First-principles data

[ωB97X-D3(BJ)] saddle point for the gas-phase RhF₆ + Zn(C₂H₅)₂ → Rh(C₂H₅)F₅ + Zn(C₂H₅)F ligand-exchange reaction, quartet path, step 2 of 2: F-Zn Mayer bond order (longer additional bond between the two reactants) = 0.32, total Hirshfeld charge on the first reactant's atoms = -0.86 e, net spin population on the first reactant's atoms = 1.13